{"compound": "tetragonal YHf4Ru5(110) slab", "space_group": "P4/mmm, tetragonal", "system": "9.1 Å slab", "method": "N12", "remark": "doubtful: it includes the strain energy of another functional's geometry", "γ_surf [J/m^2]": 2.41}
{"compound": "tetragonal Ru2CuO6(100) slab", "space_group": "P42/mnm, tetragonal", "system": "9.0 Å slab", "method": "BEEF-vdW", "remark": "doubtful: it includes the strain energy of another functional's geometry", "γ_surf [J/m^2]": 0.97}
{"compound": "rhombohedral NiAl6(10-11) slab", "space_group": "R-3, rhombohedral", "system": "13.8 Å slab", "method": "EAM (force field)", "γ_surf [J/m^2]": 1.19}
{"compound": "Ti5MnIr6", "space_group": "P2/m", "system": "(001) surface, 13.2 Å film", "method": "MACE-MPA-0 (machine-learned potential)", "remark": "not the ground state", "γ_surf [J/m^2]": 2.03}
{"compound": "trigonal PtCu2(11-20) slab", "space_group": "P-3m1, trigonal", "system": "8.0 Å slab", "method": "r2SCAN", "γ_surf [J/m^2]": 1.96}
{"compound": "HfNiGe2", "space_group": "Pmn21", "system": "(100) surface, 5.8 Å film", "method": "r2SCAN", "γ_surf [J/m^2]": 1.38}
{"compound": "hexagonal CaPtP(11-20) slab", "space_group": "P63/mmc, hexagonal", "system": "4.0 Å slab", "method": "HSE06", "remark": "doubtful: it includes the strain energy of another functional's geometry", "γ_surf [J/m^2]": 1.14}
{"compound": "Cs2WO2F4", "space_group": "C2/m", "system": "(010) surface, 9.2 Å film", "method": "PBEsol", "γ_surf [J/m^2]": 0.19}
{"compound": "Ag3Te", "space_group": "P63/mmc", "system": "(10-10) surface, 10.7 Å film", "method": "r2SCAN", "γ_surf [J/m^2]": 0.25}
{"compound": "trigonal Li2SrSe2(11-20) slab", "space_group": "P-3m1, trigonal", "system": "12.9 Å slab", "method": "SG4", "γ_surf [J/m^2]": 0.57}
{"compound": "B1 TaC(001) slab", "system": "11.1 Å slab", "method": "r2SCAN+rVV10", "remark": "doubtful: it includes the strain energy of another functional's geometry", "γ_surf [J/m^2]": 2.01, "experiment": "TaC (phase not stated): mean surface energy = 1.29 J/m² (1373 K)"}
{"compound": "Mg2PdSn2", "space_group": "I41/amd", "system": "(001) surface, 19.6 Å film", "method": "PBEsol", "γ_surf [J/m^2]": 0.78}
{"compound": "CoNiGe2", "space_group": "Pmn21", "system": "(010) surface, 15.9 Å film", "method": "SevenNet-l3i5 (machine-learned potential)", "γ_surf [J/m^2]": 1.54}
{"compound": "Sr2Ga3", "space_group": "Cmcm", "system": "(001) surface, 8.6 Å film", "method": "HSE06", "remark": "doubtful: it includes the strain energy of another functional's geometry", "γ_surf [J/m^2]": 0.86}
{"compound": "Ta2V2C3", "space_group": "C2/m", "system": "(001) surface, 10.0 Å film", "method": "PBEsol", "γ_surf [J/m^2]": 2.56}
{"compound": "rhombohedral Mg4Au2Sn(0001) slab", "space_group": "R-3m, rhombohedral", "system": "7.7 Å slab", "method": "PBEsol", "γ_surf [J/m^2]": 0.81}
{"compound": "tetragonal Pt8Ni(100) slab", "space_group": "I4/mmm, tetragonal", "system": "16.5 Å slab", "method": "GAM", "remark": "doubtful: it includes the strain energy of another functional's geometry", "γ_surf [J/m^2]": 1.81}
{"compound": "TiV2Mo", "space_group": "Fm-3m", "system": "(110) surface, 6.5 Å film", "method": "HSEsol", "remark": "doubtful: it includes the strain energy of another functional's geometry", "γ_surf [J/m^2]": 2.67}
{"compound": "rhombohedral AgRu(11-20) slab", "space_group": "R-3m, rhombohedral", "system": "8.1 Å slab", "method": "LDA", "remark": "doubtful: it includes the strain energy of another functional's geometry", "γ_surf [J/m^2]": 2.11}
{"compound": "orthorhombic K2Ni3Se4(010) slab", "space_group": "Fddd, orthorhombic", "system": "10.4 Å slab", "method": "vdW-DF2", "remark": "doubtful: it includes the strain energy of another functional's geometry", "γ_surf [J/m^2]": 0.66}
{"compound": "cubic Ti6Al2C(111) slab", "space_group": "Fm-3m, cubic", "system": "9.4 Å slab", "method": "SevenNet-0 (machine-learned potential)", "γ_surf [J/m^2]": 1.60}
{"compound": "Y5GaAl4", "space_group": "P4/mmm", "system": "(101) surface, 10.5 Å film", "method": "HSE06", "remark": "doubtful: it includes the strain energy of another functional's geometry", "γ_surf [J/m^2]": 1.37}
{"compound": "cubic VNi2Ga(110) slab", "space_group": "Fm-3m, cubic", "system": "4.0 Å slab", "method": "PBEsol", "γ_surf [J/m^2]": 1.97}
{"compound": "monoclinic AgSn2As3(010) slab", "space_group": "Cc, monoclinic", "system": "6.4 Å slab", "method": "PBEsol", "γ_surf [J/m^2]": 0.56}
{"compound": "Sr2NiCu3Si2", "space_group": "P3m1", "system": "(11-20) surface, 10.2 Å film", "method": "PBEsol", "γ_surf [J/m^2]": 1.20}
{"compound": "Zr5GaSn2", "space_group": "I4/mcm", "system": "(100) surface, 11.1 Å film", "method": "SevenNet-l3i5 (machine-learned potential)", "γ_surf [J/m^2]": 1.40}
{"compound": "monoclinic Cd2P3I(010) slab", "space_group": "C2/c, monoclinic", "system": "9.3 Å slab", "method": "r2SCAN", "γ_surf [J/m^2]": 0.78}
{"compound": "tetragonal Hf2PdCu2(100) slab", "space_group": "P4/mbm, tetragonal", "system": "3.4 Å slab", "method": "HSE06", "remark": "doubtful: it includes the strain energy of another functional's geometry", "γ_surf [J/m^2]": 1.79}
{"compound": "monoclinic K2CdCl4(100) slab", "space_group": "C2/m, monoclinic", "system": "17.2 Å slab", "method": "r2SCAN+D3(BJ)", "γ_surf [J/m^2]": 0.31}
{"compound": "cubic NbNiSn(110) slab", "space_group": "F-43m, cubic", "system": "12.6 Å slab", "method": "mBEEF", "remark": "doubtful: it includes the strain energy of another functional's geometry", "γ_surf [J/m^2]": 1.48}
{"compound": "CaMgS2", "space_group": "Cmcm", "system": "(001) surface, 10.9 Å film", "method": "HSE06", "γ_surf [J/m^2]": 0.30}
{"compound": "ZrNbAlC", "space_group": "P-6m2", "system": "(11-20) surface, 7.9 Å film", "method": "SevenNet-l3i5 (machine-learned potential)", "γ_surf [J/m^2]": 1.84}